Computed values

a hydrogen-like model (on r²SCAN's band mass) predicts that interstitial Cd in MgGa2GeN4 (space group I-42m) (remark: a hydrogen-like estimate) has a defect's donor level, below the conduction-band bottom of 0.03 eV and a defect's deepest level, from the nearer band edge of 0.14 eV. DD-RSH-CAM gives LiVN2 (space group Pna21) a theoretical excess of the least direct gap over the band gap by DD-RSH-CAM of 0.29 eV. r2SCAN meta-GGA predicts that the neutral tantalum vacancy (V_Ta) in Ta5Ge3 (space group #140) (at the Ta-rich extreme) has a defect formation energy of 2.10 eV. r²SCAN+rVV10 predicts that luzonite-type In3GaAs4 (space group #215) has a volume of 26.6 Å³ per atom. r2SCAN meta-GGA predicts that Ti3PdO (space group Cmcm) has a shear modulus of 74 GPa and a Young's modulus of 196 GPa. the study of doping limits (r²SCAN+rVV10, against HSE06's band edges) gives Cd3In2Se6 (space group #146) a n-type doping limit below the conduction-band bottom of -0.07 eV, a p-type doping limit above the valence-band top of 0.87 eV and a lower doping limit of -0.07 eV. r2SCAN meta-GGA predicts that Li3PdCu3 (space group #107) has a theoretical band gap of 0.00 eV. r2SCAN meta-GGA predicts that the (30-1) surface of Ti3N2 (space group C2/m) has a work function of 3.30 eV. r2SCAN meta-GGA predicts that Sr3FeN3 (10-11) (space group #176) has an adsorption energy of whole NH3 in r2SCAN of -0.74 eV. r²SCAN+rVV10 predicts that the (023) surface of Ti4CN2 (space group Cmcm) has a surface energy of 2.37 J/m². G0W0 from r²SCAN (with r²SCAN's spin-orbit coupling added) gives KMgAs (space group P4/nmm) a theoretical least direct gap by G0W0 with spin-orbit coupling of 2.38 eV and a theoretical excess of the least direct gap over the band gap by G0W0 with spin-orbit coupling of 0.04 eV. RPBE gives Pd7Ag2 (2-1-11) (space group #162) a work function of 4.88 eV. G0W0 from r²SCAN gives SrGe(BO3)2 (space group #148) (start: r²SCAN) a least direct gap by G0W0 from r2SCAN of 8.09 eV and an excess of the least direct gap over the band gap by G0W0 from r2SCAN of 0.32 eV. r2SCAN meta-GGA gives LiAgZn6 (space group Pmm2) a density of 7.33 g/cm³, an energy above competing phases of 17 meV/atom, a cohesive energy of 1.76 eV/atom and a states at Fermi level of 0.22 per eV per atom. DD-r²SCANH with spin-orbit coupling predicts that vanadyl arsenate (space group #14) has a theoretical band gap of 4.90 eV. HSE06 hybrid DFT predicts that ilmenite magnesium metastannate has an energy of formation of -2.13 eV per atom.